Calculated properties

At the DFT (PBEsol) level, CuAu-ordered AsGa2Sb (P-4m2) shows a mean distance to the nearest neighbour of 2.523 Å, a lattice constant a of 4.167 Å, a lattice constant c of 5.889 Å and a mean distance from the Ga site to its 4 nearest neighbours of 2.553 Å.